Relaxed structures from a DFT study of Cu on Ga's site at the threading mixed (a+c) dislocation in GaN (P63mc)

They can include metastable forms and reference structures, such as a clean host or a free molecule. Learned potentials proposed many of the starting structures, and made any amorphous part.

The defect in the dipole's cell (CuGa335N336, charge +2, net moment 2 μB), relaxed in r2SCAN:
672
Lattice="19.2073 -19.3712 2.4399 18.9034 19.3712 -3.2153 0 0 10.3674" pbc="T T T"
N 21.714 9.216 -1.766
N 16.969 11.988 -1.817
N 23.343 11.998 -1.78
N 20.18 11.983 -1.729
N 15.522 14.835 -1.708
N 18.749 14.766 -1.608
N 21.934 14.763 -1.61
Ga 28.04 7.456 -1.517
Ga 13.689 10.145 -1.512
Ga 15.303 7.282 -1.36
Ga 26.451 10.166 -1.372
N 20.639 17.536 -1.396
N 17.463 17.569 -1.381
Ga 24.912 7.43 -1.206
Ga 16.906 10.109 -1.24
Ga 23.303 10.16 -1.171
Ga 15.366 12.936 -1.243
Ga 24.942 12.917 -1.175
Ga 26.615 4.726 -1.141
Ga 18.553 7.346 -1.128
Ga 21.759 7.389 -1.082
Ga 20.123 10.13 -1.128
Ga 18.591 12.895 -1.085
Ga 21.784 12.907 -1.066
Ga 20.336 4.613 -0.917
Ga 23.507 4.652 -0.949
Ga 17.188 15.697 -0.927
Ga 20.379 15.673 -0.9
Ga 28.592 2.101 -0.812
Ga 22.297 1.869 -0.654
Ga 25.453 1.922 -0.721
Ga 19.097 18.455 -0.671
Ga 35.351 0.987 -0.592
Ga 32.214 1.277 -0.597
Ga 19.14 1.825 -0.635
Ga 30.326 -0.492 -0.512
Ga 27.345 -0.794 -0.397
N 32.565 4.785 -0.387
N 7.083 4.643 -0.271
Ga 12.855 0.542 -0.126
Ga 34.172 3.795 -0.111
N 10.357 4.575 -0.1
N 8.865 7.399 -0.057
Ga 9.881 0.845 0.04
Ga 29.459 -3.481 0.065
Ga 3.572 0.923 0.072
Ga 6.732 0.915 0.054
N 10.531 10.214 0.111
N 31.435 -4.321 0.22
N 12.122 7.322 0.239
Ga 16.796 -3.794 0.301
Ga 5.444 3.699 0.274
Ga 8.653 3.667 0.342
N 29.549 4.81 0.251
N 13.725 4.402 0.424
N 27.977 7.48 0.422
Ga 7.209 6.472 0.458
N 13.732 10.164 0.461
Ga 11.928 3.577 0.569
N 15.333 7.276 0.612
N 26.406 10.191 0.572
N 12.208 -4.758 0.726
Ga 31.185 4.098 0.701
Ga 10.428 6.414 0.653
N 24.889 7.425 0.739
N 16.923 10.118 0.725
N 15.387 12.961 0.727
Ga 15.399 -6.584 0.821
Ga 31.314 -6.3 0.774
N 26.59 4.7 0.8
N 18.567 7.329 0.835
N 20.118 10.135 0.829
N 23.279 10.172 0.778
N 24.897 12.951 0.774
N 10.646 -7.428 0.882
N 17.127 4.501 0.931
Ga 29.603 6.617 0.871
N 21.759 7.378 0.871
Ga 12.083 9.198 0.892
N 18.581 12.916 0.875
N 21.755 12.931 0.887
N 20.361 4.582 1.042
N 23.519 4.628 1.001
Ga 13.677 6.287 1.038
N 17.158 15.724 1.034
N 33.498 -1.646 1.083
N 28.648 2.024 1.137
Ga 28.017 9.281 1.055
Ga 13.728 12.012 1.138
N 20.336 15.706 1.056
N 7.554 -7.381 1.239
Ga 13.856 -4.037 1.17
N 25.488 1.886 1.235
Ga 15.291 9.159 1.222
Ga 12.28 -6.579 1.329
N 9.23 -4.661 1.274
Ga 33.169 -3.523 1.33
N 32.25 1.343 1.341
N 16.006 1.636 1.348
N 19.165 1.78 1.324
N 22.328 1.836 1.303
Ga 26.499 6.542 1.304
Ga 24.879 9.254 1.342
N 19.048 18.494 1.282
N 30.303 -0.505 1.408
N 35.367 1.029 1.367
Ga 28.189 3.851 1.389
Ga 16.959 6.394 1.417
Ga 18.519 9.194 1.426
Ga 16.954 11.969 1.401
Ga 10.693 -9.236 1.494
N 6.166 -4.604 1.508
N 27.352 -0.827 1.544
Ga 23.371 6.484 1.514
Ga 21.721 9.226 1.465
Ga 20.168 11.974 1.497
Ga 23.344 11.994 1.454
Ga 15.509 14.788 1.499
N 11.2 -1.985 1.573
N 21.074 -0.963 1.635
N 24.231 -0.92 1.586
Ga 15.599 3.511 1.587
Ga 20.193 6.45 1.552
Ga 18.73 14.74 1.615
Ga 21.914 14.747 1.62
N 8.06 -1.848 1.696
N 14.756 -1.373 1.697
N 17.898 -1.056 1.707
Ga 18.81 3.652 1.74
Ga 25.131 3.744 1.662
Ga 9.164 -6.503 1.782
N 4.901 -1.83 1.779
Ga 35.159 -0.846 1.808
N 12.832 0.57 1.803
Ga 21.995 3.701 1.756
N 34.142 3.872 1.822
Ga 17.445 17.538 1.843
Ga 20.611 17.515 1.831
Ga 10.832 -3.823 1.853
N 23.015 -3.709 1.904
N 26.202 -3.669 1.902
Ga 32.11 -0.569 1.915
Ga 27.147 1.056 1.946
N 19.864 -3.748 1.997
N 29.409 -3.51 1.99
N 3.599 0.944 2.026
N 6.76 0.941 2.008
N 9.898 0.883 1.992
Ga 23.963 0.956 2.012
Ga 30.369 1.511 2.015
N 23.072 -14.723 2.131
N 24.814 -6.461 2.134
Ga 7.767 -3.706 2.144
Ga 17.669 0.832 2.094
Ga 20.803 0.912 2.057
Ga 33.86 2.021 2.145
N 19.903 -14.718 2.2
N 23.269 -9.226 2.246
N 21.62 -6.487 2.165
N 16.765 -3.881 2.239
Ga 29.025 -1.631 2.248
Ga 14.655 0.579 2.246
N 5.472 3.721 2.232
N 21.631 -11.979 2.267
N 24.83 -11.968 2.251
N 20.092 -9.246 2.347
N 26.488 -9.199 2.307
N 28.062 -6.412 2.272
Ga 4.637 -3.689 2.274
Ga 22.706 -1.837 2.345
Ga 25.865 -1.783 2.31
N 8.687 3.699 2.305
N 16.785 -14.652 2.39
N 18.475 -11.966 2.429
N 18.471 -6.537 2.356
Ga 19.551 -1.883 2.418
Ga 12.876 -1.394 2.405
Ga 9.701 -1.001 2.394
N 7.234 6.489 2.418
Ga 16.393 -2.033 2.521
Ga 3.353 -0.92 2.514
Ga 6.52 -0.927 2.466
N 11.961 3.595 2.529
N 31.059 3.765 2.514
Ga 19.617 -18.446 2.555
N 16.935 -9.254 2.609
Ga 24.642 -4.585 2.612
Ga 27.887 -4.5 2.65
N 10.465 6.429 2.619
Ga 21.478 -15.68 2.737
N 15.333 -11.933 2.745
Ga 21.48 -4.623 2.66
Ga 11.562 1.698 2.719
Ga 8.383 1.821 2.736
Ga 5.214 1.854 2.726
Ga 23.234 -7.372 2.818
N 15.338 -6.558 2.76
N 31.374 -6.299 2.76
Ga 18.385 -4.685 2.84
Ga 2.051 1.851 2.754
N 29.543 6.55 2.808
Ga 18.341 -15.669 2.851
Ga 20.063 -12.915 2.942
Ga 23.223 -12.905 2.854
Ga 21.695 -10.153 2.928
Ga 24.872 -10.125 2.901
Ga 20.087 -7.411 2.933
Ga 26.438 -7.327 2.867
Ga 32.671 4.689 2.863
N 12.117 9.196 2.864
Ga 28.083 -10.111 3.035
N 13.786 -9.235 3.002
N 13.722 -3.787 2.993
Ga 7.098 4.616 2.95
N 13.735 6.295 3.016
N 27.97 9.253 2.996
Ga 18.552 -10.161 3.11
Ga 29.675 -7.272 3.144
Ga 10.357 4.532 3.112
N 13.707 12.069 3.112
Ga 16.94 -12.88 3.176
N 12.202 -11.888 3.19
Ga 16.969 -7.441 3.222
N 26.446 6.496 3.247
Ga 8.848 7.378 3.159
N 15.311 9.169 3.191
N 12.215 -6.521 3.27
Ga 15.321 -4.725 3.315
N 33.178 -3.54 3.298
N 28.095 3.752 3.33
N 24.852 9.238 3.288
Ga 10.482 10.187 3.321
Ga 15.413 -10.141 3.439
N 10.636 -9.199 3.435
N 16.98 6.377 3.382
Ga 12.079 7.293 3.448
N 18.527 9.195 3.387
N 21.713 9.217 3.418
N 16.956 11.996 3.367
N 23.341 11.999 3.404
N 15.538 3.518 3.527
Ga 29.693 4.759 3.494
N 20.181 6.427 3.508
N 23.337 6.453 3.464
N 20.174 11.986 3.455
N 15.455 14.848 3.48
Ga 13.83 -12.796 3.586
Ga 31.587 -4.554 3.573
N 25.067 3.689 3.608
N 18.732 14.768 3.576
N 21.928 14.764 3.574
Ga 13.842 -7.445 3.662
N 9.107 -6.457 3.726
N 18.766 3.62 3.697
N 21.945 3.657 3.709
Ga 13.765 4.418 3.658
Ga 28.039 7.458 3.666
Ga 13.681 10.149 3.671
N 10.742 -3.737 3.794
N 35.111 -0.821 3.762
Ga 15.301 7.284 3.823
Ga 26.45 10.167 3.812
N 20.633 17.536 3.787
N 17.453 17.569 3.8
Ga 12.265 -10.103 3.862
N 32.092 -0.58 3.851
N 27.083 0.993 3.906
Ga 16.901 10.113 3.943
Ga 15.347 12.942 3.941
Ga 12.357 -4.73 3.97
N 17.616 0.79 4.043
N 20.747 0.862 4.011
N 23.901 0.902 3.968
N 30.297 1.364 3.951
Ga 26.614 4.726 4.041
Ga 24.911 7.43 3.978
Ga 23.302 10.161 4.012
Ga 24.94 12.918 4.009
Ga 10.709 -7.415 4.126
N 7.705 -3.656 4.091
N 33.848 2.093 4.093
Ga 17.087 4.553 4.145
Ga 18.552 7.348 4.056
Ga 21.758 7.39 4.101
Ga 20.12 10.132 4.056
Ga 18.584 12.896 4.1
Ga 21.781 12.908 4.118
N 4.586 -3.649 4.225
N 28.959 -1.725 4.203
N 14.615 0.549 4.179
Ga 23.506 4.654 4.233
Ga 17.167 15.701 4.249
N 22.652 -1.89 4.298
N 25.815 -1.842 4.266
Ga 33.475 -1.729 4.302
N 12.826 -1.328 4.341
Ga 20.335 4.614 4.267
Ga 20.371 15.673 4.283
N 19.495 -1.938 4.372
N 9.649 -0.95 4.355
N 6.466 -0.882 4.422
Ga 28.592 2.101 4.369
N 19.637 -18.421 4.51
Ga 7.576 -7.383 4.48
Ga 9.254 -4.69 4.517
N 16.386 -2.113 4.47
N 3.301 -0.88 4.468
Ga 19.139 1.825 4.548
Ga 22.295 1.87 4.53
Ga 25.448 1.927 4.457
Ga 19.092 18.454 4.513
N 21.426 -4.665 4.611
N 24.61 -4.623 4.57
N 27.858 -4.566 4.612
Ga 35.344 0.98 4.59
Ga 32.21 1.265 4.584
Ga 15.987 1.716 4.57
N 21.496 -15.659 4.69
Ga 6.155 -4.621 4.744
Ga 30.309 -0.497 4.666
N 11.501 1.784 4.678
N 2 1.889 4.707
N 5.171 1.892 4.681
N 8.347 1.866 4.693
N 18.344 -15.64 4.801
N 23.233 -12.89 4.808
N 23.211 -7.389 4.773
N 26.441 -7.345 4.832
N 18.304 -4.741 4.784
Ga 11.15 -2.068 4.803
Ga 24.201 -0.882 4.814
Ga 27.325 -0.781 4.772
N 32.572 4.791 4.797
N 20.055 -12.9 4.892
N 21.68 -10.151 4.879
N 24.879 -10.123 4.859
N 20.039 -7.43 4.88
Ga 8.025 -1.88 4.922
Ga 14.739 -1.28 4.936
Ga 17.882 -0.992 4.929
Ga 21.049 -0.923 4.862
N 7.081 4.641 4.912
N 28.11 -10.113 5.001
Ga 4.87 -1.852 5.008
N 16.908 -12.857 5.117
N 18.514 -10.159 5.054
N 29.713 -7.286 5.118
Ga 22.989 -3.675 5.13
Ga 26.175 -3.632 5.116
Ga 12.854 0.542 5.057
Ga 34.171 3.79 5.072
N 10.357 4.573 5.084
N 8.862 7.392 5.127
N 16.895 -7.467 5.165
Ga 19.852 -3.709 5.229
Ga 29.367 -3.471 5.16
Ga 9.881 0.844 5.224
Ga 6.731 0.915 5.237
Ga 18.104 -17.5 5.271
N 15.198 -4.803 5.254
Ga 3.57 0.922 5.256
N 10.519 10.193 5.294
Ga 19.955 -14.752 5.435
Ga 23.106 -14.749 5.361
N 15.355 -10.156 5.38
Ga 21.617 -6.462 5.396
Ga 24.79 -6.432 5.359
N 31.254 -4.38 5.449
N 29.547 4.818 5.432
N 12.121 7.316 5.422
N 13.76 -12.84 5.526
Ga 21.659 -11.99 5.501
Ga 24.836 -11.977 5.477
Ga 23.272 -9.216 5.475
Ga 26.469 -9.194 5.527
Ga 28.01 -6.373 5.487
Ga 16.794 -3.794 5.485
Ga 5.443 3.698 5.458
Ga 8.652 3.666 5.526
Ga 16.86 -14.701 5.632
Ga 20.118 -9.238 5.584
N 13.763 -7.471 5.602
Ga 18.494 -6.51 5.597
N 13.725 4.399 5.608
Ga 7.207 6.468 5.642
N 27.977 7.483 5.606
N 13.741 10.142 5.641
Ga 18.526 -11.984 5.668
N 12.202 -10.129 5.801
Ga 11.928 3.576 5.752
Ga 10.426 6.411 5.836
N 15.335 7.269 5.795
N 26.406 10.192 5.756
Ga 16.983 -9.265 5.85
N 12.207 -4.757 5.91
Ga 31.186 4.112 5.875
N 24.889 7.427 5.923
N 16.924 10.115 5.908
N 15.391 12.96 5.908
Ga 15.4 -11.969 5.987
Ga 15.398 -6.583 6.005
Ga 31.243 -6.315 5.998
N 26.588 4.704 5.983
N 18.567 7.328 6.018
N 20.119 10.135 6.012
N 23.279 10.172 5.962
N 24.898 12.952 5.957
N 10.646 -7.427 6.066
N 17.127 4.499 6.115
Ga 29.603 6.622 6.055
N 21.758 7.379 6.055
Ga 12.083 9.192 6.073
N 18.583 12.916 6.059
N 21.756 12.931 6.071
Ga 13.844 -9.266 6.246
N 20.359 4.582 6.226
N 23.515 4.632 6.183
Ga 13.677 6.284 6.221
Ga 28.017 9.283 6.239
N 17.177 15.731 6.208
N 20.343 15.707 6.238
N 33.463 -1.692 6.278
N 28.648 2.033 6.318
Ga 13.728 11.991 6.314
Ga 12.272 -11.926 6.433
N 7.553 -7.381 6.423
Ga 13.855 -4.036 6.354
N 25.476 1.9 6.415
Ga 15.293 9.15 6.405
Ga 12.279 -6.579 6.513
N 9.229 -4.66 6.458
N 35.36 1.02 6.547
N 32.25 1.334 6.521
N 16.005 1.636 6.532
N 19.163 1.78 6.507
N 22.324 1.838 6.486
Ga 26.499 6.545 6.487
Ga 24.879 9.255 6.525
N 19.053 18.496 6.466
Ga 33.08 -3.556 6.573
N 30.288 -0.503 6.588
Ga 28.19 3.86 6.569
Ga 16.96 6.391 6.601
Ga 18.521 9.193 6.61
Ga 21.721 9.226 6.648
Ga 16.955 11.967 6.583
Ga 23.345 11.994 6.637
Ga 10.693 -9.235 6.677
N 6.164 -4.604 6.692
N 27.301 -0.779 6.718
Ga 20.193 6.45 6.736
Ga 23.369 6.487 6.698
Ga 20.17 11.973 6.681
Ga 15.552 14.784 6.699
N 11.199 -1.985 6.756
N 21.069 -0.963 6.819
N 24.218 -0.916 6.769
Ga 15.598 3.51 6.77
Ga 25.126 3.753 6.847
Ga 18.741 14.74 6.798
Ga 21.918 14.746 6.804
N 8.059 -1.847 6.879
N 14.755 -1.374 6.881
N 17.895 -1.056 6.891
Ga 18.81 3.651 6.923
Ga 21.993 3.702 6.939
Ga 9.164 -6.503 6.966
Ga 10.831 -3.823 7.036
N 28.982 -3.358 7
N 4.899 -1.83 6.963
Ga 35.147 -0.856 6.989
N 12.831 0.57 6.987
N 34.141 3.867 7.005
Ga 17.451 17.543 7.028
Ga 20.614 17.516 7.015
N 23.005 -3.708 7.086
N 26.171 -3.666 7.081
Ga 32.093 -0.568 7.101
Ga 27.13 1.092 7.132
N 18.05 -17.456 7.223
N 19.86 -3.748 7.18
N 3.597 0.944 7.21
N 6.759 0.941 7.192
N 9.897 0.883 7.176
Ga 20.801 0.913 7.241
Ga 23.958 0.961 7.195
Ga 30.379 1.551 7.205
N 23.071 -14.724 7.315
N 21.618 -6.488 7.348
N 24.81 -6.462 7.318
Ga 7.765 -3.706 7.328
Ga 17.668 0.832 7.277
Ga 33.859 2.016 7.329
N 19.901 -14.719 7.384
N 24.828 -11.97 7.434
N 23.268 -9.227 7.429
N 16.763 -3.881 7.423
Ga 14.655 0.578 7.429
N 5.472 3.722 7.415
N 21.63 -11.98 7.451
N 20.091 -9.247 7.531
N 26.486 -9.205 7.489
N 18.47 -6.537 7.54
N 28.055 -6.41 7.46
Ga 4.634 -3.689 7.457
Ga 22.698 -1.836 7.529
Ga 25.845 -1.775 7.492
Ga 28.949 -1.518 7.451
N 8.687 3.7 7.489
N 16.785 -14.654 7.574
N 18.474 -11.966 7.612
Ga 19.548 -1.882 7.602
Ga 12.875 -1.393 7.589
Ga 9.7 -1 7.578
Ga 6.519 -0.927 7.65
N 7.235 6.491 7.602
Ga 19.614 -18.448 7.739
Ga 16.392 -2.033 7.705
Ga 3.351 -0.92 7.697
N 11.961 3.595 7.712
N 31.056 3.755 7.685
N 16.936 -9.254 7.792
Ga 21.473 -4.624 7.845
Ga 24.619 -4.588 7.8
N 10.465 6.43 7.803
Ga 21.477 -15.681 7.921
N 15.335 -11.931 7.929
N 15.338 -6.558 7.944
Ga 27.8 -4.539 7.905
Ga 11.561 1.699 7.903
Ga 8.382 1.821 7.92
Ga 2.049 1.85 7.938
Ga 5.213 1.854 7.91
Ga 18.339 -15.672 8.035
Ga 23.221 -12.907 8.038
Ga 23.23 -7.375 8.002
Ga 26.431 -7.339 8.05
N 31.364 -6.39 7.967
Ga 18.383 -4.685 8.024
Ga 32.669 4.681 8.046
N 29.544 6.546 7.993
N 12.122 9.196 8.046
Ga 20.062 -12.917 8.126
Ga 21.694 -10.154 8.112
Ga 24.87 -10.128 8.085
Ga 20.086 -7.411 8.117
Ga 7.098 4.618 8.134
Ga 28.078 -10.122 8.221
N 13.786 -9.234 8.186
N 13.722 -3.787 8.177
N 13.736 6.294 8.2
N 27.971 9.252 8.179
Ga 18.552 -10.162 8.294
Ga 29.675 -7.298 8.336
Ga 10.357 4.533 8.296
Ga 8.85 7.382 8.344
N 13.739 12.051 8.29
Ga 16.939 -12.881 8.36
N 12.204 -11.887 8.374
Ga 16.969 -7.441 8.406
N 26.447 6.496 8.431
N 15.316 9.164 8.377
N 12.215 -6.52 8.454
Ga 15.321 -4.725 8.499
N 28.093 3.751 8.512
N 24.853 9.238 8.471
Ga 10.495 10.193 8.507
Ga 15.414 -10.14 8.623
N 10.637 -9.199 8.618
N 33.21 -3.498 8.599
N 16.982 6.375 8.566
N 23.338 6.452 8.648
Ga 12.08 7.294 8.632
N 18.531 9.191 8.571
N 15.538 3.517 8.711
Ga 29.693 4.754 8.68
N 20.182 6.426 8.692
Ga 13.833 -12.792 8.771
Ga 13.842 -7.445 8.846
Cu 31.841 -4.743 8.79
N 25.068 3.687 8.794
Ga 13.765 4.418 8.842
N 9.107 -6.456 8.909
N 35.127 -0.807 8.938
N 18.767 3.619 8.882
N 21.946 3.657 8.893
Ga 12.266 -10.101 9.045
N 10.742 -3.737 8.978
N 32.1 -0.558 9.028
N 27.089 0.989 9.094
N 30.299 1.374 9.138
Ga 12.357 -4.73 9.153
N 17.617 0.789 9.227
N 20.749 0.861 9.195
N 23.904 0.901 9.152
Ga 10.709 -7.414 9.31
N 7.706 -3.655 9.275
N 33.853 2.098 9.278
Ga 17.088 4.552 9.329
N 4.588 -3.649 9.408
N 25.828 -1.84 9.448
N 28.992 -1.733 9.399
N 14.616 0.549 9.362
N 22.657 -1.889 9.484
Ga 33.489 -1.685 9.503
N 12.826 -1.328 9.525
N 9.65 -0.95 9.538
N 19.498 -1.938 9.556
N 6.467 -0.881 9.606
N 19.634 -18.422 9.694
Ga 7.577 -7.382 9.664
Ga 9.254 -4.69 9.7
N 16.387 -2.113 9.654
N 3.303 -0.879 9.651
N 21.431 -4.664 9.796
N 24.625 -4.619 9.757
N 27.909 -4.543 9.848
Ga 15.987 1.716 9.754
N 21.495 -15.659 9.874
Ga 6.157 -4.621 9.928
N 11.502 1.784 9.862
N 2.002 1.891 9.891
N 5.172 1.893 9.865
N 8.348 1.867 9.877
N 18.342 -15.643 9.984
N 23.233 -12.889 9.992
N 24.883 -10.12 10.043
N 23.216 -7.387 9.957
N 26.453 -7.339 10.014
N 18.306 -4.741 9.968
Ga 11.15 -2.067 9.986
Ga 21.052 -0.923 10.047
Ga 24.209 -0.882 10
N 20.054 -12.901 10.075
N 21.681 -10.15 10.063
N 20.041 -7.43 10.064
Ga 8.026 -1.88 10.106
Ga 14.74 -1.28 10.12
Ga 17.883 -0.992 10.113
N 18.515 -10.16 10.238
N 28.115 -10.107 10.188
Ga 4.871 -1.851 10.192
N 16.907 -12.859 10.301
N 16.896 -7.468 10.349
N 29.741 -7.272 10.312
Ga 22.995 -3.674 10.317
Ga 26.188 -3.62 10.318
N 15.199 -4.804 10.438
Ga 19.855 -3.709 10.414
Ga 18.1 -17.504 10.453
Ga 23.106 -14.748 10.545
Ga 24.797 -6.431 10.544
Ga 19.954 -14.753 10.619
N 15.354 -10.158 10.564
Ga 21.62 -6.462 10.581
N 13.758 -12.846 10.711
Ga 21.66 -11.989 10.684
Ga 24.837 -11.975 10.661
Ga 23.274 -9.215 10.66
Ga 26.473 -9.19 10.714
Ga 28.028 -6.377 10.68
Ga 16.858 -14.703 10.815
Ga 20.118 -9.238 10.768
N 13.764 -7.472 10.786
Ga 18.494 -6.511 10.781
Ga 18.525 -11.984 10.852
N 12.203 -10.131 10.984
Ga 16.983 -9.266 11.034
Ga 15.399 -11.972 11.171
Ga 13.844 -9.267 11.43
Ga 12.272 -11.928 11.618
N 18.054 -17.453 12.406
